Simulation summary

tetragonal TiSrO₃, vacancy on the Ti sublattice (V_{Ti}), charge -4, atom: Ti with 6 O at 1.78 to 2.05 Å, 3.9 Å from the defect | r2SCAN ΔSCF (remark: such values missed their lab check, which had only other elements) | core-level Ti 2p binding-energy shift (relative to the perfect crystal) -0.46 eV | initial-state part of the Ti 2p shift (relative to the perfect crystal) -0.66 eV | final-state (screening) part of the Ti 2p shift (relative to the perfect crystal) 0.20 eV
metal-insulator-metal stack of monoclinic (010) HfO₂ with (001) TiN electrodes and an additional oxygen dose of 3.7 × 10¹⁴ atoms/cm², Ti atom (bonded to 1 H at 1.92 Å and 5 N at 1.99 to 2.16 Å; bonded to the added H; 2.1 Å into the electrode from the electrode's outer plane) at interstitial H (2.7 Å into the electrode from the electrode's outer plane) in a stack | r2SCAN ΔSCF (remark: atoms' shifts narrowly missed their lab check; one small model of the interface) | core-level Ti 2p binding-energy shift (relative to the same atom without the defect) -0.21 eV
anatase TiO₂ in I4₁/amd, tetragonal, oxygen–titanium divacancy (V_{O}–V_{Ti}), charge -2, atom: Ti with 5 O at 1.78 to 1.95 Å, 2.2 Å from the defect | HSE06 ΔSCF on r2SCAN geometries (remark: such values missed their lab check, which had only other elements; HSE06 may give another structure) | core-level Ti 2p binding-energy shift (relative to the perfect crystal) -0.61 eV
amorphous HfO2 and amorphous SiO2 between TiN(001) electrodes with 1.7 more O per nm², Ti atom (bonded to 1 O at 1.89 Å and 6 N at 2.05 to 2.34 Å; bonded to the added O; 2.1 Å into the electrode from the electrode's outer plane against the amorphous HfO2) at interstitial O (3.2 Å into the electrode from the electrode's outer plane against the amorphous HfO2) in a stack | LAK ΔSCF on r2SCAN geometries (remark: atoms' shifts narrowly missed their lab check; one small model of the interface) | core-level Ti 2p binding-energy shift (relative to the same atom without the defect) 0.27 eV
Hf₀.₅Zr₀.₅O₂ (orthorhombic) between TiN(111) contacts, Ti atom (bonded to 4 N at 2.07 to 2.13 Å and 1 O at 2.19 Å; bonded to the added N; in the electrode's outer plane that the polarization points away from) at N on O's site (1.4 Å outside the electrode's outer plane that the polarization points away from) in a stack | r2SCAN ΔSCF (remark: atoms' shifts narrowly missed their lab check; one small model of the interface; the stack's own moments are left out) | core-level Ti 2p binding-energy shift (relative to the same atom without the defect) 0.00 eV
metal-insulator-metal stack of monoclinic (010) ZrO₂ with (001) TiN electrodes and an additional oxygen dose of 5.5 × 10¹⁴ atoms/cm², Ti atom (bonded to 2 O at 1.95 to 2.23 Å and 4 N at 1.97 to 2.19 Å; 3.1 Å from the defect's centre; in the electrode's outer plane) at Al on N's site (2.0 Å into the monoclinic ZrO2(010) from the electrode's outer plane) in a stack | LAK ΔSCF on r2SCAN geometries (remark: atoms' shifts narrowly missed their lab check; one small model of the interface; includes a wider rearrangement of the stack; atoms move off their sites) | core-level Ti 2p binding-energy shift (relative to the same atom without the defect) -0.51 eV
monoclinic HfO2(001) between Ti3AlC(001) electrodes, Ti atom (bonded to 1 C at 2.13 Å, 1 O at 2.41 Å and 4 Al at 2.76 to 3.10 Å; bonded to the added O; in the electrode's outer plane) at interstitial O (2.1 Å into the monoclinic HfO2(001) from the electrode's outer plane) in a stack | LAK ΔSCF on r2SCAN geometries (remark: atoms' shifts narrowly missed their lab check; one small model of the interface; includes a wider rearrangement of the stack; the stack's own moments are left out) | core-level Ti 2p binding-energy shift (relative to the same atom without the defect) -0.02 eV
β-Si3N4 in P63/m, Ti on Si's site next to interstitial H, charge +1, atom: Ti with 4 N at 1.85 to 2.00 Å and 1 H at 2.27 Å, part of the defect | PBEsol ΔSCF on r2SCAN geometries (remark: such values missed their lab check, which had only other elements; less sure, as charge may have moved towards the hole) | core-level Ti 2p binding-energy shift (relative to Ti on Si's site at charge 0) 0.69 eV